Compound  Symmetry  Case  Theory  Remark  Energy of formation [eV per atom]  measured
CdHg2S3  Cmc21  -  DFT (PBE)  -  -0.32  -
Pt2Si3  P63/mmc  -  PET-MAD-S 1.6 (machine-learned potential)  -  -0.53  -
double perovskite strontium aluminum tantalate  Fm-3m  -  MACE-MPA-0 (machine-learned potential)  -  -3.23  -
zinc-blende Sn0.5Ge0.5  -  -  LDA+SOC  doubtful: it includes the strain energy of another functional's geometry  0.03  -
Sc2Ge2Se2S3  P3m1  -  DFT (LDA)  doubtful: it includes the strain energy of another functional's geometry  -1.14  -
1T-TiSe2  P-3m1  sheet, 1 layer  DFT (LDA)  doubtful: it includes the strain energy of another functional's geometry  -1.11  -
Fe2SbAsS2  P-1  -  DFT (PBEsol)  -  -0.53  -
Zn2AsBr  R3m  -  PBE+D3  doubtful: it includes the strain energy of another functional's geometry  -0.39  -
ordered NbAs0.25P0.75  C2  -  DFT (PBEsol)  -  -1.01  -
PtNiSi2  Pmc21  -  DFT (LDA)  doubtful: it includes the strain energy of another functional's geometry  -0.62  -
ordered Hf0.5Zr0.5Br4  P2  -  optB88-vdW  -  -1.79  -
nickel disilicide (NiSi2)  Fm-3m  -  MACE-MPA-0 (machine-learned potential)  -  -0.35  formation enthalpy -94.5 kJ/mol (298 K)
SnGe3Si8  P1  -  DFT (PBE)  doubtful: it includes the strain energy of another functional's geometry  0.05  -
Y3In4AlN8  C222  -  SevenNet-l3i5+D3(BJ) (machine-learned potential)  -  -0.75  -
La2LiAg3  R-3m  -  vdW-DF-C09  -  -0.16  -
Ta2Nb4N3  C2/m  -  PET-OMAD-S (machine-learned potential)  -  -1.08  -
Ba2HfO4  I4/mmm  -  AM05  doubtful: it includes the strain energy of another functional's geometry  -3.12  -
BiSc2SbSe2Te4  -  isolated sheet  DFT (PBE)  -  -0.77  -
RuNiSi2  Pmn21  -  PW91  doubtful: it includes the strain energy of another functional's geometry  -0.56  -
CuCrS2  R3m  -  SevenNet-l3i5 (machine-learned potential)  -  -0.54  -
In2Ga2As3P  Pm  -  PET-OMat-S (machine-learned potential)  -  -0.28  -
RbAgB2F8  Amm2  -  DFT (PBEsol)  -  -2.63  -
SnCSi4  Cm  -  DFT (LDA)  doubtful: it includes the strain energy of another functional's geometry  0.45  -
ordered In0.75Al0.125Ga0.125Se  P-42m  -  DFT (r2SCAN)  doubtful: it includes the strain energy of another functional's geometry  -0.61  -
Si8Ge7C  F-43m  -  DFT (PBEsol)  -  0.14  -
Ge2BiSbSe5  Cm  -  DFT (PBEsol)  -  -0.24  -
W2MoCrN4  P-3m1  -  DFT (PBE)  doubtful: it includes the strain energy of another functional's geometry  -0.36  -
hexagonal Pd2Ge  P-62m  -  DFT (r2SCAN)  doubtful: it includes the strain energy of another functional's geometry  -0.53  -
3R-niobium disulfide  R3m  isolated sheet, 1L nanosheet  PBE+D3(BJ)  -  -1.08  -
ZrTiCS  R3m  -  PET-MAD-S 1.6 (machine-learned potential)  -  -1.46  -
ordered K1.5Na0.5Se  P-4m2  -  DFT (PBE)  -  -1.07  -
ZrNbN2  Pmma  -  PET-OMat-S (machine-learned potential)  -  -1.39  -